r2SCAN+rVV10 gives the (010) monoclinic SnCsCl<sub>3</sub> surface (top layer SnCl, then Cl, Cl and 2 Cs) a surface energy per unit area of 0.25 J/m². r2SCAN+rVV10 predicts that the (010) ordered Mg<sub>0.75</sub>Hg<sub>0.25</sub>Se surface in Pmn2<sub>1</sub>, No. 31 (top layer MgHgSe<sub>2</sub>, then Mg<sub>2</sub>Se<sub>2</sub>) has a surface energy per unit area of 0.44 J/m². r2SCAN+rVV10 predicts that the (100) surface of CsSbSe2 in P21/c (ending in CsSe over Se) has a surface energy per unit area of 0.23 J/m². r2SCAN+rVV10 predicts that the (011) La<sub>5</sub>P<sub>4</sub>Se surface in Immm, No. 71 (top layer a half-occupied layer of Se, then La) has a surface energy per unit area of 1.06 J/m². r2SCAN+rVV10 gives the (011) ThSe<sub>2</sub> surface in Pnma, No. 62 (top layer Se, then Se and Th) a surface energy per unit area of 0.75 J/m². r2SCAN predicts that the (110) B2 SrS surface (top layer SrS, then SrS) has a surface energy per unit area of 0.63 J/m². r2SCAN predicts that the (110) ordered Hf<sub>0.5</sub>Zr<sub>0.5</sub>Au<sub>2</sub> surface in P4/mmm, No. 123 (top layer HfZrAu<sub>4</sub>, then HfZrAu<sub>4</sub>) has a surface energy per unit area of 1.20 J/m². r2SCAN gives the (0001) Sn<sub>4</sub>AuRh<sub>2</sub> surface in R-3m, No. 166 (top layer Sn, then Rh) a surface energy per unit area of 0.86 J/m². r2SCAN predicts that the (0001) beta-Nb<sub>2</sub>C surface (top layer a half-occupied layer of C, then 3 Nb) has a surface energy per unit area of 3.24 J/m². r2SCAN predicts that the (110) Cd<sub>2</sub>OSe surface in I-42d, No. 122 (top layer Cd, then OSe) has a surface energy per unit area of 0.55 J/m². As measured, SiC (hexagonal, P63mc) has a mean surface energy of 3 J/m². r2SCAN gives the (11-20) 2H-SiC surface in P6<sub>3</sub>mc, No. 186 (top layer SiC, then SiC) a surface energy per unit area of 2.85 J/m². r2SCAN predicts that the (110) SnZnAg<sub>2</sub>S<sub>4</sub> surface in I-42m, No. 121 (top layer a half-occupied layer of Ag<sub>2</sub>S<sub>2</sub>, then ZnSnS<sub>2</sub>) has a surface energy per unit area of 0.46 J/m². r2SCAN predicts that the (001) surface of Sc2IrPt in P4/mmm (ending in half a plane of Pt over Sc) has a surface energy per unit area of 1.75 J/m². r2SCAN gives the (101) Ga<sub>2</sub>BiS<sub>4</sub> surface in P4/nnc, No. 126 (top layer a half-occupied layer of S, then a half-occupied layer of Ga, a half-occupied layer of S, S, Ga, S and Bi) a surface energy per unit area of 0.38 J/m². r2SCAN+U predicts that the (001) perovskite TiSmO<sub>3</sub> surface (top layer 2 O, then O) has a surface energy per unit area of 1.52 J/m². r2SCAN predicts that the (10-11) Ni<sub>7</sub>Ca<sub>3</sub>B<sub>2</sub> surface in R-3m, No. 166 (top layer a half-occupied layer of Ca, then Ni, Ca and B) has a surface energy per unit area of 1.54 J/m². r2SCAN gives the (100) HfY<sub>2</sub>O<sub>5</sub> surface in Cmcm, No. 63 (top layer HfY2O5, then HfY2O5) a surface energy per unit area of 0.97 J/m². r2SCAN predicts that the (10-11) surface of Ba4RhO6 in R-3c (ending in half a plane of Rh over 2 O) has a surface energy per unit area of 1.00 J/m². r2SCAN+U predicts that the (001) VTiY<sub>2</sub>O<sub>6</sub> surface in P2<sub>1</sub>/c, No. 14 (top layer a half-occupied layer of Y<sub>2</sub>O<sub>2</sub>, then 2 O, TiV, 2 O, Y<sub>2</sub>O<sub>2</sub> and 2 O) has a surface energy per unit area of 2.20 J/m². r2SCAN gives the (20-1) Sn<sub>2</sub>AgLa<sub>2</sub> surface in C2/m, No. 12 (top layer La, then Sn, La and Sn) a surface energy per unit area of 0.64 J/m². r2SCAN gives the (100) surface of Ba2Fe2N3 in Cmce (ending in half a plane of Ba over Fe2N3) a surface energy per unit area of 0.49 J/m². r2SCAN gives the (010) Mo<sub>2</sub>RuS<sub>4</sub> surface in P-1, No. 2 (top layer S, then MoS) a surface energy per unit area of 0.37 J/m². r2SCAN predicts that a Nd1 Rh3 Si2(101) slab in Imma, No. 74 (outermost layer a half-occupied layer of Rh, subsurface 2 Si) has a surface energy per unit area of 1.82 J/m². r2SCAN gives the (010) IrRu<sub>4</sub>Y<sub>2</sub>B<sub>4</sub> surface in Fmmm, No. 69 (top layer a half-occupied layer of Y<sub>2</sub>Ir, then 2 B) a surface energy per unit area of 1.99 J/m².